DFT results

amorphous form of InGaZnO4, O atom (bonded to 2 In, 1 Ga and 1 Zn at 1.89 to 2.36 Å), pristine, quenched model 1 by r2SCAN with semicore states (remark: such values missed their lab check; a learned potential made the glass) -> C_Q(¹⁷O) 1.55 MHz